When HfGe2 (Cmcm) (-1% uniaxial strain along [001]) is calculated with CHGNet 0.3.0 (machine-learned potential), the elastic strain energy is 0.415 meV per atom and the applied uniaxial stress (σ > 0 for tension) is -0.886 GPa. We ran r2SCAN+rVV10 on HRhS2 (Pmn21) (+1.6% biaxial strain in the (010) plane, other dimensions held) and found that its elastic strain energy is 4.848 meV per atom and its mean in-plane stress σ_∥ (positive = tensile) is 3.144 GPa. When C6H3I2NSe3 (P-1) (uniaxial strain ε = -1.5% along [010]) is calculated with r2SCAN+D3(BJ), the elastic strain energy is 0.157 meV per atom and the applied uniaxial stress (σ > 0 for tension) is -0.176 GPa. When Zn2PdY3 (P4/mmm) (uniaxial strain ε = +2.4% along [001]) is calculated with PET-OMat-S (machine-learned potential), the elastic strain energy is 2.795 meV per atom and the applied uniaxial stress (σ > 0 for tension) is 1.604 GPa. We ran r2SCAN+rVV10 on Pb5GeO8 (P-1) (ε_biax = -2% in the (001) plane) and found that its elastic strain energy is 6.565 meV per atom and its mean in-plane stress σ_∥ (positive = tensile) is -3.133 GPa. We ran SevenNet-0 (machine-learned potential) on hafnium oxide (Pbcn) (uniaxially strained by +1.5% along [001], zero transverse strain) and found that its elastic strain energy is 2.548 meV per atom and its applied uniaxial stress (σ > 0 for tension) is 4.359 GPa. When V2AgScO7 (C2) (uniaxial strain ε = -0.8% along [100]) is calculated with PBEsol, the elastic strain energy is 0.238 meV per atom and the applied uniaxial stress (σ > 0 for tension) is -0.615 GPa. We ran PBEsol on PdSe2 (Pa-3) (+1.8% shear strain between [110] and [001]) and found that its elastic strain energy is 0.253 meV per atom and its shear stress τ is 0.300 GPa. When Al10MgO16 (R3m) (uniaxial strain ε = +0.8% along [1-100]) is calculated with PET-OMAD-S (machine-learned potential), the elastic strain energy is 0.548 meV per atom and the applied uniaxial stress (σ > 0 for tension) is 2.420 GPa. When PdSiTe (Pca2_1) ((100)-plane biaxial strain: +3%, cell clamped out of plane) is calculated with SevenNet-l3i5 (machine-learned potential), the elastic strain energy is 20.76 meV per atom and the mean in-plane stress σ_∥ (positive = tensile) is 4.760 GPa. When LaFCl2 (P63/mmc) (+1.6% biaxial strain in the (0001) plane, other dimensions held) is calculated with HSE06+D3, the elastic strain energy is 5.621 meV per atom and the mean in-plane stress σ_∥ (positive = tensile) is 2.367 GPa. We ran PET-OMat-S+D3(BJ) (machine-learned potential) on ordered Cd0.625Hg0.375S (P3m1) (ε_biax = +0.8% in the (11-20) plane) and found that its elastic strain energy is 0.708 meV per atom and its mean in-plane stress σ_∥ (positive = tensile) is 0.573 GPa. When calcium orthostannate (Pbam) (ε_biax = +3% in the (010) plane) is calculated with MS-B86bl, the elastic strain energy is 12.85 meV per atom and the mean in-plane stress σ_∥ (positive = tensile) is 5.254 GPa. We ran PBEsol on BaGe4O9 (P321) (+1.6% biaxial strain in the (11-20) plane) and found that its elastic strain energy is 3.342 meV per atom and its mean in-plane stress σ_∥ (positive = tensile) is 2.521 GPa. When La2Ni2In (P4/mbm) (+3.6% biaxial strain in the (100) plane) is calculated with MACE-MPA-0 (machine-learned potential), the elastic strain energy is 11.19 meV per atom and the mean in-plane stress σ_∥ (positive = tensile) is 2.485 GPa. We ran r2SCAN on Zn4SiGe3O12 (Cm) (ε_biax = +1% in the (010) plane) and found that its elastic strain energy is 0.572 meV per atom and its mean in-plane stress σ_∥ (positive = tensile) is 1.029 GPa.